Computed values

Sr<sub>2</sub>ZrMnO<sub>6</sub> [Fm-3m, cubic] / r2SCAN meta-GGA (remark: not the ground state) / largest on-site spin moment: 2.596 μ_B
Mo<sub>2</sub>TiS<sub>3</sub>Se<sub>3</sub> [R3, rhombohedral], in the Zr<sub>2</sub>TiS<sub>3</sub>Se<sub>3</sub> lattice / HSEsol / largest on-site spin moment: 1.708 μ_B
PdNiF<sub>6</sub> [R-3, rhombohedral] / r2SCAN meta-GGA / largest on-site spin moment: 1.703 μ_B
MnCd<sub>3</sub>Se<sub>4</sub> [P-42m, tetragonal] / DFT-LDA / largest on-site spin moment: 4.076 μ_B